First-principles data

CrSiTeO8 (P-1, triclinic) / r2SCAN+rVV10 / net spin moment: 0.00 μB per atom
RhPtSb2 (P-3m1, trigonal) / r2SCAN meta-GGA / ΔEf: -0.48 eV per atom